We ran r2SCAN+rVV10 on the (010) surface of Ba2LaAlTe5 in Cmc21 (ending in LaTe over Te) and found that its E$_{SS}$ − E$_{V}$ (filled surface states) is 0.30 eV and its tensile surface stress τ averaged over in-plane directions is 0.4 N/m.

When a (210)-oriented surface of ZnBe$_{3}$Te$_{4}$ in P$\bar{4}$3m (terminated by half a layer of Be, with Te beneath) is calculated with r2SCAN, the E$_{SS}$ − E$_{V}$ (filled surface states) is 0.35 eV, the offset of the empty surface band minimum below the bulk CBM is 0.12 eV and the tensile surface stress τ averaged over in-plane directions is 0.2 N/m.

We ran r2SCAN on a (31$\bar{1}$)-oriented surface of Sr$_{2}$Hf$_{3}$O$_{8}$ in C2/m (terminated by 2 O, with Hf beneath) and found that its E$_{SS}$ − E$_{V}$ (filled surface states) is 0.33 eV and its tensile surface stress τ averaged over in-plane directions is 0.5 N/m.

We ran r2SCAN+rVV10 on a (011)-oriented surface of C$_{24}$H$_{32}$CuN$_{4}$O$_{6}$ in P$\bar{1}$ (terminated by 2 H (out of C$_{2}$H$_{3}$), with O, H (out of 3 H), 2 H (out of 3 H), 2 H, C, N, C$_{2}$H (out of C$_{2}$H$_{3}$) and 2 C beneath) and found that its E$_{SS}$ − E$_{V}$ (filled surface states) is 0.13 eV and its tensile surface stress τ averaged over in-plane directions is 0.1 N/m.

We ran r2SCAN on the (001) surface of InNb3O9 in P21 (ending in 2 O over In, O and O) and found that its E$_{SS}$ − E$_{V}$ (filled surface states) is 0.38 eV and its tensile surface stress τ averaged over in-plane directions is -1.5 N/m.

We ran r2SCAN+U on the (01-12) surface of CuCrO2 in R-3m (ending in O over CuCr) and found that its E$_{SS}$ − E$_{V}$ (filled surface states) is 0.38 eV, its offset of the empty surface band minimum below the bulk CBM is 0.28 eV and its tensile surface stress τ averaged over in-plane directions is 0.6 N/m.

When a (10$\bar{1}$1)-oriented surface of BaSr$_{2}$V$_{2}$O$_{8}$ in R$\bar{3}$m (terminated by half a layer of Ba, with Sr beneath) is calculated with r2SCAN, the E$_{SS}$ − E$_{V}$ (filled surface states) is 0.26 eV and the tensile surface stress τ averaged over in-plane directions is 0.4 N/m.

We ran r2SCAN+U on a (010)-oriented surface of YCo$_{3}$O$_{6}$ in C2/m (CoO$_{2}$-terminated, with YCoO$_{2}$ beneath) and found that its E$_{SS}$ − E$_{V}$ (filled surface states) is 0.58 eV, its offset of the empty surface band minimum below the bulk CBM is 0.86 eV and its tensile surface stress τ averaged over in-plane directions is -0.9 N/m.

When a (100)-oriented surface of sinhalite (MgAlBO$_{4}$) (Mg-terminated, with 2 O beneath) is calculated with r2SCAN, the E$_{SS}$ − E$_{V}$ (filled surface states) is 0.52 eV, the offset of the empty surface band minimum below the bulk CBM is 2.23 eV and the tensile surface stress τ averaged over in-plane directions is -4.3 N/m.

We ran r2SCAN on a (010)-oriented surface of monazite LaPO$_{4}$ (O-terminated, with O and LaPO beneath) and found that its E$_{SS}$ − E$_{V}$ (filled surface states) is 0.12 eV, its offset of the empty surface band minimum below the bulk CBM is 0.24 eV and its tensile surface stress τ averaged over in-plane directions is 1.8 N/m.

We ran r2SCAN+U on a (01$\bar{1}$5)-oriented surface of Zn$_{2}$FeAl$_{3}$O$_{8}$ in R$\bar{3}$m (terminated by half a layer of Al, with 2 O beneath) and found that its E$_{SS}$ − E$_{V}$ (filled surface states) is 1.10 eV, its offset of the empty surface band minimum below the bulk CBM is 0.86 eV and its tensile surface stress τ averaged over in-plane directions is 0.5 N/m.

When a (010)-oriented surface of NaHSO$_{4}$·H$_{2}$O in Cc (HO-terminated, with H beneath) is calculated with r2SCAN, the E$_{SS}$ − E$_{V}$ (filled surface states) is 0.38 eV and the tensile surface stress τ averaged over in-plane directions is 0.4 N/m.

We ran r2SCAN+U on a (001)-oriented surface of inverse spinel NiAl$_{2}$O$_{4}$ in P4$_{1}$22 (terminated by half a layer of Al, with NiAlO$_{4}$ beneath) and found that its E$_{SS}$ − E$_{V}$ (filled surface states) is 0.79 eV, its offset of the empty surface band minimum below the bulk CBM is 0.63 eV and its tensile surface stress τ averaged over in-plane directions is 0.4 N/m.

When the (100) surface of half-Heusler ScNiSb in F-43m (ending in half a plane of Ni over ScSb) is calculated with r2SCAN, the E$_{SS}$ − E$_{V}$ (filled surface states) is 0.29 eV and the tensile surface stress τ averaged over in-plane directions is 0.4 N/m.

We ran r2SCAN on the (10-1) surface of CaCO3 in P-1 (ending in 2 O over C) and found that its E$_{SS}$ − E$_{V}$ (filled surface states) is 0.47 eV and its tensile surface stress τ averaged over in-plane directions is 0.5 N/m.

We ran r2SCAN on a (010)-oriented surface of ZnSeO$_{4}$·H$_{2}$O in C2/c (terminated by 2 O, with 2 H beneath) and found that its E$_{SS}$ − E$_{V}$ (filled surface states) is 0.56 eV and its tensile surface stress τ averaged over in-plane directions is 1.5 N/m.

When a (11$\bar{2}$0)-oriented surface of GaCr(BO$_{3}$)$_{2}$ in R$\bar{3}$ (O-terminated, with 2 O beneath) is calculated with r2SCAN+U, the E$_{SS}$ − E$_{V}$ (filled surface states) is 0.26 eV, the offset of the empty surface band minimum below the bulk CBM is 0.94 eV and the tensile surface stress τ averaged over in-plane directions is 1.5 N/m.

We ran r2SCAN on a (100)-oriented surface of ordered In$_{0.5}$Al$_{0.5}$N in Pna2$_{1}$ (InN-terminated, with Al beneath) and found that its E$_{SS}$ − E$_{V}$ (filled surface states) is 0.46 eV, its offset of the empty surface band minimum below the bulk CBM is 0.22 eV and its tensile surface stress τ averaged over in-plane directions is -1.3 N/m.

We ran r2SCAN on a (001)-oriented surface of NaS$_{2}$ in I$\bar{4}$2d (terminated by 2 S, with Na, 2 S and 2 Na beneath) and found that its E$_{SS}$ − E$_{V}$ (filled surface states) is 0.52 eV and its tensile surface stress τ averaged over in-plane directions is 0.2 N/m.

We ran r2SCAN+U on a (101)-oriented surface of FeVMoO$_{7}$ in P$\bar{1}$ (terminated by O (out of FeO$_{2}$), with Mo, 2 O, O, FeO (out of FeO$_{2}$) and 2 O beneath) and found that its E$_{SS}$ − E$_{V}$ (filled surface states) is 0.57 eV and its tensile surface stress τ averaged over in-plane directions is 0.8 N/m.

We ran r2SCAN on a (001)-oriented surface of ZnH$_{2}$Se$_{2}$O$_{8}$ in P2$_{1}$/c (O-terminated, with H, O (out of SeO), Se (out of SeO), O and O beneath) and found that its E$_{SS}$ − E$_{V}$ (filled surface states) is 0.40 eV and its tensile surface stress τ averaged over in-plane directions is 0.2 N/m.

When a (100)-oriented surface of KBrO$_{4}$ in Pnma (O-terminated, with K beneath) is calculated with r2SCAN, the E$_{SS}$ − E$_{V}$ (filled surface states) is 0.17 eV and the tensile surface stress τ averaged over in-plane directions is 0.2 N/m.

When a (001)-oriented surface of LiSr$_{2}$NH$_{2}$ in Pnma (terminated by H (out of LiH), with Li (out of LiH) and Sr beneath) is calculated with r2SCAN, the E$_{SS}$ − E$_{V}$ (filled surface states) is 0.15 eV and the tensile surface stress τ averaged over in-plane directions is -0.3 N/m.

When a (112)-oriented surface of beta-In$_{2}$S$_{3}$ (terminated by half a layer of InS$_{2}$, with InS$_{2}$ and S beneath) is calculated with r2SCAN, the E$_{SS}$ − E$_{V}$ (filled surface states) is 0.22 eV and the tensile surface stress τ averaged over in-plane directions is 0.9 N/m.

We ran r2SCAN on a (100)-oriented surface of BaZrGeO$_{5}$ in C2/c (O-terminated, with O and BaZrGeO beneath) and found that its E$_{SS}$ − E$_{V}$ (filled surface states) is 0.29 eV and its tensile surface stress τ averaged over in-plane directions is 2.0 N/m.

When a (210)-oriented surface of Sr$_{2}$NF in Fd$\bar{3}$m (terminated by N (out of Sr$_{2}$N$_{2}$F$_{2}$), with Sr, Sr$_{2}$NF$_{2}$ (out of Sr$_{2}$N$_{2}$F$_{2}$) and Sr beneath) is calculated with r2SCAN, the E$_{SS}$ − E$_{V}$ (filled surface states) is 0.49 eV, the offset of the empty surface band minimum below the bulk CBM is 0.90 eV and the tensile surface stress τ averaged over in-plane directions is 0.1 N/m.

When a (110)-oriented surface of Mg$_{3}$Nb$_{2}$O$_{8}$ in Cmce (O-terminated, with half a layer of O and MgNbO beneath) is calculated with r2SCAN, the E$_{SS}$ − E$_{V}$ (filled surface states) is 0.89 eV and the tensile surface stress τ averaged over in-plane directions is 0.0 N/m.

We ran r2SCAN on a (20$\bar{1}$)-oriented surface of beta-Ga$_{2}$O$_{3}$ (Ga-terminated, with O beneath) and found that its E$_{SS}$ − E$_{V}$ (filled surface states) is 0.34 eV and its tensile surface stress τ averaged over in-plane directions is -2.4 N/m.

When a (100)-oriented surface of Sr$_{2}$MgMoO$_{6}$ in I4/m (O-terminated, with O beneath) is calculated with r2SCAN, the E$_{SS}$ − E$_{V}$ (filled surface states) is 0.54 eV and the tensile surface stress τ averaged over in-plane directions is 0.4 N/m.

We ran r2SCAN on a (110)-oriented surface of BaMoO$_{4}$ in I4$_{1}$/amd (terminated by 2 O, with BaMo beneath) and found that its E$_{SS}$ − E$_{V}$ (filled surface states) is 0.36 eV and its tensile surface stress τ averaged over in-plane directions is 0.7 N/m.

When a (010)-oriented surface of Cs$_{3}$Au$_{2}$Br$_{11}$ in P2$_{1}$/c (Br-terminated, with half a layer of Br, Br, Cs, Br, Br, Au, half a layer of Br and Cs beneath) is calculated with r2SCAN+rVV10, the E$_{SS}$ − E$_{V}$ (filled surface states) is 0.73 eV and the tensile surface stress τ averaged over in-plane directions is 0.1 N/m.

When the (101) surface of BaCu2O2 in I41/amd (ending in half a plane of Cu over BaO) is calculated with r2SCAN, the E$_{SS}$ − E$_{V}$ (filled surface states) is 0.12 eV and the tensile surface stress τ averaged over in-plane directions is 0.9 N/m.